Calculated properties

HfZrO4 (space group Pc), F–Sc complex (F_O–Sc_Hf), ordered alloy, lowest-energy configuration for each charge state by DD-r2SCAN (remark: not checked against measurements) => lowest principal value of the elastic dipole (positive if it expands the crystal) (charge -2, Fermi level at the valence band top) -0.6 eV, middle principal value of the elastic dipole (positive if it expands the crystal) (charge -2, Fermi level at the valence band top) 13.5 eV, highest principal value of the elastic dipole (positive if it expands the crystal) (charge -2, Fermi level at the valence band top) 15.1 eV
Si–N bond-breaking reaction of Si(NH2)(OH)2-NH2 (a cluster representing silicon nitride) with F⁻ and NH4⁺ in water, associative reaction path, 1 M etchant as a preformed complex, 3 added explicit waters by LC-ωPBE-D3(BJ)/SMD//B3LYP-D4 (remark: this method missed its lab check; ωB97M-V's Si-N barriers are far below those from measured etch rates) => Gibbs energy barrier at 25 °C (largest rise from the reactants or any minimum reached first) 44.6 kJ/mol, log10 of the Eyring rate per bond in s⁻¹ (25 °C, 1 mol/L of preassociated etchant) 5.0
amorphous SiO2 on an amorphous InGaZnO4 substrate, interstitial O (charge 0; 1.7 Å into the amorphous InGaZnO4 from the interface; nearest its centre are O at 0.0 Å, O at 1.4 Å and Ga at 1.9 Å) in a stack by PBEsol on HSE06 geometries (remark: atoms' shifts narrowly missed their lab check; one small model of the interface) => initial-state Si 2p binding-energy shift caused by the defect (mean over 2 atoms 3.8 Å from the defect's centre) -0.03 eV, initial-state O 1s binding-energy shift caused by the defect (one atom 3.8 Å from the defect's centre) -0.02 eV
InGaZnO4 quenched into the amorphous state at 3 K ps⁻¹, O atom (bonded to 1 In and 2 Ga at 1.83 to 2.13 Å), quenched structure 6, no defects by HSE06 on r2SCAN geometries (remark: such values missed their lab check; a learned potential made the glass) => quadrupole coupling C_Q of ¹⁷O 5.00 MHz
amorphous In-Ga-Zn oxide (In:Ga:Zn = 1:3:6), Zn atom (bonded to 4 O; 3.85 Å from the defect) at an O vacancy holding two H (charge +2; as one H on metal and a hydroxyl; the missing O was bonded to 2 Ga and 1 Zn; nearest metals Ga at 1.8 Å, Ga at 1.9 Å, Zn at 2.6 Å, Zn at 3.2 Å and Ga at 3.4 Å) by DFT (r2SCAN) (remark: such values missed their lab check; a learned potential made the glass) => quadrupole coupling C_Q of ⁶⁷Zn 15.9 MHz, field-gradient asymmetry η 0.60
gaseous FeCl2(CO), name: carbonyldichloroiron by G0W0@ωB97X-D3(BJ)//ωB97X-D3(BJ) (remark: not checked against measurements) => binding energy of occupied level 13 (counted from the highest, with levels of like energy grouped) 15.0 eV, binding energy of occupied level 14 (counted from the highest, with levels of like energy grouped) 16.9 eV, binding energy of occupied level 15 (counted from the highest, with levels of like energy grouped) 17.3 eV, binding energy of occupied level 16 (counted from the highest, with levels of like energy grouped) 18.4 eV, binding energy of occupied level 17 (counted from the highest, with levels of like energy grouped) 21.2 eV, binding energy of occupied level 18 (counted from the highest, with levels of like energy grouped) 24.3 eV
reaction Si2H6* → SiH3SiH2* + H* on Si-terminated NbSi2(10-12) precovered with 7.8 CH3O per nm², 1.53 nm² surface supercell by harmonic transition-state theory on optB88-vdW//rev-vdW-DF2 (remark: the same calculation in rev-vdW-DF2 missed its lab check on clean surfaces' barriers; the surface itself rearranges; the barrier may be far too high, as the top wasn't joined to the reactant; no saddle, as the path falls straight to the products) => log10 of the reaction probability per collision from the gas (300 °C, if the layer doesn't block it) -13.4
ZrSiO4 (space group I41/amd), vacancy of Zr, net spin 1 μB at charge +1 and 0 μB at charge 0 by DD-r2SCAN (remark: such values missed their lab check) => emission width at 0 K (electron capture at charge +1) 0.69 eV
the reaction TaH3Cp2(g) + 4 SiH3Cl(g) → TaSi2(s) + 2 CpH(g) + 2 SiH2Cl2(g) + 9/2 H2(g) by ωB97M-V with measured sublimation enthalpies and rev-vdW-DF2's formation energy of the solid (remark: this method missed its lab check) => reaction enthalpy at 298 K -0.81 eV
amorphous Ga-Zn oxide (Ga:Zn = 1:2), Zn atom (bonded to 4 O; 3.42 Å from the defect) at interstitial H (charge -1; as a hydroxyl; nearest metals Zn at 2.4 Å, Zn at 2.5 Å, Ga at 2.6 Å, Zn at 2.7 Å and Ga at 3.2 Å) by LAK on r2SCAN geometries (remark: such values missed their lab check; a learned potential made the glass; the structure isn't a minimum in HSE06; metals trap two of the electrons, and in HSE06 such forms are almost never as stable as charge +1; includes a lasting rearrangement of the glass) => quadrupole coupling C_Q of ⁶⁷Zn 16.3 MHz
low-cristobalite SiO2(101) (single-silanol coverage: 4.9 nm⁻²), band of the Si-O stretch of OH bonded to Si (2 modes per cell) at the reacting site before the step Hf-O-H* + GaMe3 → Hf-O-GaMe2* + CH4 (earlier: HfCl4 binds at O-H and loses Cl as HCl, then H2O replaces the grafted group's Cl with OH, releasing HCl (three times)), 1.6 nm² supercell by DFT (PBEsol) (remark: not checked against measurements) => infrared intensity (per cell, field normal to the surface) 67 km/mol
wurtzite ZnO (space group P63mc), In–H complex (In_Zn–H_i), net spin moment: 1 μB for charge +1, 0 μB for charge 0, metastable defect configuration for charge 0 by DFT (r2SCAN) (remark: one charge is never the lowest (negative U); the pair isn't bound at some charges; one charge would lose its carrier to a band; such energies were too low in their lab check) => vertical photoionization energy (electron release from charge 0) 0.41 eV, vertical emission energy if radiative (hole capture at charge 0) 0.84 eV
gas-phase oxidative addition MoHCp(CO)2 + H2 → MoH3Cp(CO)2 by r2SCAN-D4//ωB97X-D3(BJ) (remark: the same calculation in ωB97M-V missed its lab check on activation energies) => transition-state enthalpy at 298 K (relative to the separated reactants, singlet path, step 2 of 2) -115.6 kJ/mol
inward diffusion of P at the TiN(100) surface, 1.4 phosphorus atoms per square nanometre, from its most stable site on the surface to its most stable site 2.15 to 4.3 Å down by r2SCAN+rVV10 on rescaled rev-vdW-DF2 geometries (remark: not checked against measurements; the saddle leads to a state with a displaced host atom) => overall barrier (without zero-point energy) 9.75 eV
amorphous CaMgSi2O6 network, reaction Si-O + NH3 → Si-NH2 + H-O of one molecule with one Si-O bond, at one 1.65 Å bond picked for a low product, with the attacked Si bonded to 4 O, and the leaving O to 1 Si and 2 Mg at angles of 113° and 125° to the bond, at the transition state by r2SCAN+rVV10 (remark: a learned potential made the glass) => imaginary wavenumber with the rest of the glass held still 325 cm-1, distance from the attacked Si to the leaving O 2.44 Å, distance from the attacked Si to the molecule's N 1.82 Å, distance from the molecule's N to the transferred H 1.07 Å, distance from the leaving O to the transferred H 1.53 Å
β-Ga2O3, Hf–Li complex (Hf_Ga–Li_Ga), charge +1, spin 1, on the Ga site with 4 O at a mean 1.84 Å and the Ga site with 6 O at a mean 2.00 Å, about C1 symmetry, nucleus: Ga with 4 O at 1.82 to 1.89 Å, 3.55 Å from the atom with the most spin by PBEsol on HSE06 geometries => net spin on the atom (in its Voronoi cell) -0.004 electrons
reaction 3 Zr(CH3)2Cp2(g) + 2 SiCl4(g) → ZrSi2(s) + 2 ZrCl4(g) + 6 C2H4(g) + 12 C2H2(g) by optB88-vdW//rev-vdW-DF2 (remark: this method missed its lab check, putting depositions too far uphill) => electronic reaction energy 27.74 eV, reaction free energy with each gas at 1 bar (200 °C) 14.59 eV, reaction free energy with each gas at 1 bar (300 °C) 12.10 eV, reaction free energy with each gas at 1 bar (400 °C) 9.62 eV
cubic Y2O3 (space group Ia-3), Ge–vacancy complex (Ge_Y–V_Y), -2 charge state, at the Y site coordinated by 6 O (2.28 Å) and the one coordinated by 6 O (2.25–2.33 Å) by DFT (r2SCAN) => Bader charge of Y (one atom 4.4 Å from the defect's centre) 2.19 e, Bader charge of Y (one atom 4.5 Å from the defect's centre) 2.19 e, Bader charge of Y (one atom 4.7 Å from the defect's centre) 2.20 e, Bader charge of Y (one atom 5.3 Å from the defect's centre) 2.19 e
bare ruthenium (0001) substrate, band of the skeletal bend at W bonded to five F and three Ru (mixed with the Ru-F stretch of F bonded to Ru and W; the higher in wavenumber of 2 such; one mode per cell) at the reacting site before the step WF5* → WF4* + F* (earlier: WF6 dissociates at its bond to F), 1.0 nm² supercell by rev-vdW-DF2 (remark: not checked against measurements) => infrared intensity (per cell, field normal to the surface) 0.0 km/mol
initially bare Nb(110), after adsorbing 3.3 S per nm², 0.92 nm² cell by r2SCAN+rVV10 => mean Bader charge (added S bonded to 4 Nb) -1.08 e, mean S-Nb bond length (added S bonded to 4 Nb) 2.601 Å
amorphous Ga-Zn-O with Ga:Zn = 1:1, Ga atom (bonded to 4 O; to 5 O without the defect; 3.94 Å from the defect) at an O vacancy holding one H (charge +1; as H on metal; the missing O was bonded to 1 Ga and 3 Zn; nearest metals Zn at 2.0 Å, Zn at 2.0 Å, Ga at 2.1 Å, Zn at 2.1 Å and Ga at 3.2 Å) by LAK on r2SCAN geometries (remark: such values missed their lab check; a learned potential made the glass) => quadrupole coupling C_Q of ⁷¹Ga 32.3 MHz
gas-phase oxidative addition Rh(EtCp)(CO) + H2S → RhH(EtCp)(SH)(CO) by PW6B95-D3(BJ)//ωB97X-D3(BJ) (remark: the same calculation in ωB97M-V missed its lab check on transition metals' reaction enthalpies) => reaction enthalpy at 298 K -146.6 kJ/mol
baddeleyite-type HfO2, Hg substitutional on Hf, charge -3, spin 1/2, about C1 symmetry, nucleus: O with 2 Hf at 1.93 to 2.02 Å and 1 Hg at 2.31 Å, 2.31 Å from the atom with the most spin by hybrid DFT (HSE06) (remark: this charge is never the stable one) => net p spin on the atom (in its PAW sphere) 0.031 electrons
an O vacancy near the interface of amorphous Al2O3 on monolayer WSe2, 1.7 Å into the amorphous Al2O3 from interface 1, at a site bonded to 3 Al by HSE06+D3(BJ) (remark: one site in one model) => net spin moment (charge state +2) 0.00 μB, shortest distance across the vacancy, Al-Al (charge state +2) 3.39 Å
TiGe2 (space group Fddd), (0 0 1) face, C54 structure, axes b < a < c, 17.5 Å slab, cut between atomic planes 2.19 Å apart, with Ti and Ge outermost on both sides, reconstructed in a cell of 5.04 × 8.63 Å, for the Ge atom 0.77 Å below the outermost atom by DFT (r2SCAN) (remark: the slab may have begun to change phase, so it may depend on the thickness) => Bader charge -0.23 e, shortest Ge-Ge distance 2.557 Å
SiF3CH3(ads) → CH3(ads) + SiF3(ads) on C54-TiSi2(131), Si/Ti-terminated, Miller indices referred to axes a < b < c by rev-vdW-DF2 (remark: DFT didn't follow the whole path) => C-Si distance in the transition state (breaking bond) 2.43 Å, magnitude of the transition state's imaginary frequency (rigid slab) 144 cm-1, net Bader charge on the adsorbate in the transition state -0.81 e, zero-point correction to the forward barrier -0.08 eV
gaseous [LiF]2, name: lithium fluoride dimer by binary-encounter-Bethe (BEB) theory on G0W0 levels//ωB97X-D3(BJ) (remark: not checked against measurements) => electron energy at the peak of the ionization cross section 100 eV
cubic SrTiO3 (Pm-3m) containing 2.1×10²¹ cm⁻³ substitutional H on O sites (4.17% site fraction), neutral dopants in a periodic supercell, undoped r2SCAN lattice parameters, without SOC by LAK on r2SCAN geometries (remark: not checked against measurements) => Fermi level above the conduction band edge 0.197 eV
B1 MgO, Re substitutional on Mg, RTA at 300 K, q = +2, S = 3/2, n_def = 1×10²⁰ cm⁻³, without phonon–carrier scattering by PBEsol (partly with r2SCAN force constants) + T-matrix and Boltzmann transport (remark: the same calculation in r2SCAN missed its lab check on dopants that give free carriers; the defect's scattering is probably a little low; leaves out scattering by the defect's spin or reorientation) => phonon frequency (below which 50% of the heat is carried) 6.9 THz, phonon mean free path (below which 50% of the heat is carried) 19 nm
zinc-blende GaAs (space group F-43m), interstitial W, net spin 2 μB at charge +2 and 1 μB at charge +1 by HISS (remark: such values missed their lab check) => vertical emission energy if radiative (electron capture at charge +2) 0.87 eV, vertical photoionization energy (electron release from charge +1) 1.25 eV, vertical emission energy if radiative (hole capture at charge +1) 0.47 eV, vertical photoionization energy (hole release from charge +2) 0.84 eV
amorphous phase of In-Ga-Zn-O with 1:2:1 cation stoichiometry, O atom (bonded to 3 Ga; 2.61 Å from the defect) at interstitial H (charge -1; as a hydroxyl; nearest metals In at 2.7 Å, In at 2.9 Å, Ga at 3.1 Å, Ga at 3.2 Å and In at 3.2 Å) by LAK on r2SCAN geometries (remark: such values missed their lab check; a learned potential made the glass; metals trap two of the electrons, and in HSE06 such forms are almost never as stable as charge +1; includes a lasting rearrangement of the glass) => quadrupole coupling C_Q of ¹⁷O 5.10 MHz
amorphous phase of In-Ga-Zn-O with 2:1:2 cation stoichiometry, O atom (neighbours Ga at 1.94 Å (which has 4 O), Zn at 2.05 Å (4 O), In at 2.11 Å (6 O); 2.52 Å from the defect) at an O vacancy holding one H (charge 0; as H on metal; the missing O was bonded to 2 In and 1 Ga; nearest metals Ga at 1.6 Å, In at 1.7 Å, Ga at 3.3 Å, In at 3.4 Å and Zn at 3.5 Å) by LAK on r2SCAN geometries (remark: a learned potential made the glass; it may ionize in a larger cell; this form is never the stable one in HSE06) => net s spin on the atom (in its PAW sphere) 0.005 electrons, net p spin on the atom (in its PAW sphere) 0.061 electrons